First-principles data

PBEsol on r2SCAN geometries run on scandium trialuminide (Al3Sc) (Pm-3m), Si in solid solution, chemical potentials bounded by the elemental phases or spontaneous vacancy formation, competing compounds not considered (remark: the same calculation in r2SCAN missed its lab check) finished: Q (V_Al mechanism, equilibrium, Al-rich, from the most stable site) = 2.47 eV, Q (V_Al mechanism, equilibrium, Sc-rich, from the most stable site) = 1.84 eV